Calculated properties

crystal & case & theory & remark & reactive adsorption energy from the gas (negative if exothermic) [eV] \\
\hline
HNEt2 adsorbed on amorphous SiO2 with 4.1 OH per nm² & coverage 0.69 per nm², reacted: C4H12N (with H from the surface, unbound) & ωB97M-V//r2SCAN+rVV10 & the same calculation in r2SCAN+rVV10 missed its lab check; one small patch, and a learned potential made the glass; the surface is metastable, as it has a lower form; other products may be lower & -1.25 \\
XeF2 adsorbed on Si(100)-(2×1), with one H on each dimer atom & coverage 0.85 per nm², reacted: split into Xe (unbound) and 2 × F (on Si), 2 Xe-F bonds opened & HSE06-D3//r2SCAN+rVV10 & not checked against measurements; other products may be lower & -6.64 \\
atomic N adsorbed on hydroxylated α-Al2O3(0001), with 15.3 bridging OH per nm² & coverage 0.73 per nm², reacted: NH (with H from the surface, on O) & r2SCAN+rVV10 & not checked against measurements; other products may be lower & -1.92 \\
WCl6 on hydroxylated monoclinic HfO2(-111) with 2.3 terminal and 2.3 bridging OH per nm² & coverage 0.76 per nm², reacted: split into WCl5 (on Hf and O) and Cl (on Hf), 1 W-Cl bond opened & RPBE-D3//r2SCAN+rVV10 & not checked against measurements; other products may be lower & -2.83 \\
ZnEt2 adsorbed on Si0.5Ge0.5(100), with OH on each dimer's Si and H on its Ge, on alternate sides of the row & coverage 0.82 per nm², reacted: split into ZnC2H5 (on Ge and O) and C2H5 (on Si), 1 Zn-C bond opened & HSE06-D3//r2SCAN+rVV10 & not checked against measurements; one random arrangement of the alloy; other products may be lower & -1.46 \\